| compound | symmetry | system | functional | remark | A_iso(²⁹Si) [MHz] | axial component b of the ²⁹Si hyperfine tensor (A∥ = a + 2b) [MHz] |
|---|---|---|---|---|---|---|
| 4H-SiC | P63mc | Al on Si's site next to O on C's site, 4H polytype, charge 0, spin 1/2, on the hexagonal site of C and the quasi-cubic site of Si, about C1 symmetry, nucleus: Si with 4 C at 1.87 to 1.89 Å, 2.9 Å from the atom with the most spin, the highest in isotropic coupling's size of 3 such | PBEsol on HSE06 geometries | the isotropic part lacks core polarization | -36.8 | -1.82 |
| low quartz (silicon dioxide) | - | defect pair of O-site C and O-site S, charge +1, spin 1/2, about C1 symmetry, nucleus: Si with 3 O at 1.61 Å and 1 C at 1.86 Å, 1.86 Å from the atom with the most spin | DD-PBE0 on HSE06 geometries | the isotropic part lacks core polarization | 44.8 | 1.25 |
| diamond cubic silicon | - | defect pair of Se on a lattice site and interstitial H, charge 0, spin 1/2, about C3v symmetry, nucleus: Si with 4 Si at 2.35 to 2.36 Å, 3.76 Å from the atom with the most spin, mean of 6 alike | DD-PBE0 on HSE06 geometries | the cell is far too small for this state; the isotropic part lacks core polarization | -20.0 | -0.88 |
| zinc-blende Si₀.₅Ge₀.₅ | #216 | defect pair of Si-site B and interstitial F, an ordered alloy, charge -1, spin 1/2, about C3v symmetry, nucleus: Si with 4 Ge at 2.36 to 2.40 Å, 2.36 Å from the atom with the most spin, mean of 3 alike | HSE06 hybrid DFT | this charge is never the stable one; probably depends on the cell's size; the isotropic part lacks core polarization | -71.8 | -2.31 |